Simulation summary

r2SCAN meta-GGA run on Ba₅Mg₁₈Si₁₃ in #189 finished: E_f = -0.34 eV atom⁻¹